Calculated properties

formula & symmetry & case & lab value & method & remark & result \\
\hline
Pt$_2$CuGa & P4/mmm, No. 123 & - & - & GGA-PBEsol & - & in-plane ρλ product 24.59 10⁻¹⁶ Ω m²; (ρλ)_c 17.21 10⁻¹⁶ Ω m² \\
Nb$_2$TiSiC$_4$ & P3m1, No. 156 & - & - & SevenNet-l3i5 (machine-learned potential) & - & volume per atom 13.0 Å³ per atom \\
C2BrNO & P-1 & - & - & r²SCAN+rVV10 & doubtful: it includes the strain energy of another functional's geometry & ΔE$_f$ -0.02 eV atom⁻¹ \\
Ta$_2$W$_2$CN$_3$ & Pmm2, No. 25 & - & - & r²SCAN & - & electron-phonon coupling strength λ 0.698; electron mean free path at 300 K 5.360 nm \\
Au$_3$Cu & Pmm2, No. 25 & - & - & HSE & - & density of states N(E) averaged over approximately E$_F$ ± 0.2 eV 0.238 states/eV per atom; mean Fermi speed 12.04 10⁵ m/s \\
YAl$_2$InO$_6$ & R$\bar{3}$, No. 148 & - & - & GGA-PBEsol & - & lowest optical phonon frequency at Γ (imaginary shown as negative) 95.82 cm-1; average high-frequency dielectric constant 3.684; static refractive index n(0) averaged over directions 1.919; linear birefringence (e-ray index minus o-ray index) 0.008 \\
SrPtP$_2$ & P2/m, No. 10 & cell parameters taken from SrPtAs$_2$ & - & HSE & without LO-TO splitting & highest optical phonon frequency at Γ 346 cm-1 \\
NiAuTe & F$\bar{4}$3m, No. 216 & - & - & r²SCAN & - & ΔE$_f$ 0.03 eV atom⁻¹ \\
Zr$_4$TeSe$_7$ & P3m1, No. 156 & - & - & r²SCAN+D3(BJ) & - & calculated VBM–CBM gap 0.39 eV \\
NiSn$_2$ & Fm$\bar{3}$m, No. 225 & - & - & r²SCAN & doubtful & density of states N(E) averaged over approximately E$_F$ ± 0.4 eV 0.341 states/eV per atom \\
MgZnO$_2$ & R$\bar{3}$m, No. 166 & uniaxial [0001] strain of +1.6% & - & DFT-LDA & - & volume per atom 9.3 Å³ per atom \\
MgPd$_2$Sb & Immm, No. 71 & - & - & optB86b-vdW & - & density of states N(E) averaged over approximately E$_F$ ± 0.4 eV 0.323 states/eV per atom \\
Li2O & Fm-3m & - & static permittivity = 6 (at 7-15 GHz, before irradiation, microwave cavity perturbation) & r²SCAN+D4 & - & static k value 6.9 \\
CaZnO2 & P3121 & - & - & MACE-MPA-0 (machine-learned potential) & - & volume per atom 14.4 Å³ per atom \\
Ca$_2$Sn$_3$Al & Cm, No. 8 & cell parameters taken from Ca$_2$Ga$_3$Al & - & BEEF-vdW & - & density of states N(E) averaged over approximately E$_F$ ± 0.2 eV 0.457 states/eV per atom \\
Mg$_5$Se$_3$Te$_2$ & R3m, No. 160 & - & - & Hartree-Fock+SOC & - & volume per atom 30.6 Å³ per atom \\
AgHg$_2$InTeSe$_3$ & Cm, No. 8 & - & - & GGA-PBEsol & - & volume per atom 29.4 Å³ per atom \\
Lu2BiSbO6 & R3 & -1% biaxial strain in the (0001) plane & - & GGA-PBEsol & - & lowest optical phonon frequency at Γ (imaginary shown as negative) 79.40 cm-1; average high-frequency dielectric constant 5.235; static refractive index n(0) averaged over directions 2.288; linear birefringence (e-ray index minus o-ray index) -0.047 \\
GaAl$_3$N$_3$P & Cm, No. 8 & +3% isotropic strain within the (010) plane & - & GGA-PBEsol & without LO-TO splitting & highest optical phonon frequency at Γ 623 cm-1 \\
LiBeP & P4/nmm, No. 129 & uniaxial [001] strain of +0.75% & - & GW (G0W0@PBE) & - & calculated direct band gap 2.418 eV \\
AsTeBr & P63mc & - & - & rev-vdW-DF2 & - & c$_{13}$ 13.60 GPa; c$_{33}$ 33.06 GPa; c$_{44}$ 12.91 GPa; VRH Poisson's ratio 0.245 \\
MgTiRhTl & F$\bar{4}$3m, No. 216 & - & - & GGA-PBEsol & - & harmonic mean of the directional hole effective masses 0.858 m0; isotropic shear modulus μ (Hill approximation) 20.33 GPa; Young's modulus E in the Hill approximation 57.92 GPa; c$_{11}$ 133.6 GPa; c$_{12}$ 124.8 GPa \\
TaMoW8 & P-1 & - & - & HSE & - & lowest optical phonon frequency at Γ (imaginary shown as negative) 139.0 cm-1 \\
Hf2ZrCo3Zn3In3 & Imm2 & - & - & PET-OMat-S (machine-learned potential) & - & isotropic shear modulus μ (Hill approximation) 38.41 GPa; Young's modulus E in the Hill approximation 104.3 GPa; maximum phonon frequency at Γ (simulation cell) 215.1 cm-1; ΔH$_{mix}$ relative to ZrCoZnIn (F$\bar{4}$3m) and HfCoZnIn (F$\bar{4}$3m) -0.216 meV atom⁻¹; VRH Poisson's ratio 0.358; speed of sound (longitudinal, polycrystalline) 4.203 km s⁻¹ \\
Li$_2$TiF$_6$ & P$\bar{3}$1m, No. 162 & - & - & DD-r²SCANH & - & calculated direct band gap 10.02 eV \\
BaTa2As2O11 & R-3m & -2.4% biaxial strain in the (11-20) plane & - & r²SCAN & doubtful: two programs disagree under PBEsol & shortest O–neighbor distance in the first coordination shell 1.649 Å \\
Hf2GaC & R-3m & - & - & r²SCAN+rVV10 & - & ΔE$_f$ -0.86 eV atom⁻¹ \\
CoRh$_2$Ir & I$\bar{4}$m2, No. 119 & - & - & DFT-LDA & doubtful: it includes the strain energy of another functional's geometry & ΔE$_f$ 0.06 eV atom⁻¹ \\
Cu$_2$CdHfS$_2$Se$_2$ & Fmm2, No. 42 & - & - & HSE & - & volume per atom 23.1 Å³ per atom \\
CsK$_4$ClI$_4$ & Immm, No. 71 & - & - & r²SCAN & - & average electron effective mass 0.39 m0 \\
HgZn$_3$STe$_3$ & P3m1, No. 156 & +2.4% (10$\bar{1}$0) biaxial strain, out-of-plane dimension fixed & - & GGA-PBEsol & - & strain energy E$_s$ 10.97 meV atom⁻¹; average in-plane stress (σ$_{xx}$ + σ$_{yy}$)/2 (tensile > 0) 2.563 GPa \\
Pb$_4$SnS$_4$Se & R$\bar{3}$m, No. 166 & - & - & GGA-PBEsol & - & lowest optical phonon frequency at Γ (imaginary shown as negative) 30.30 cm-1 \\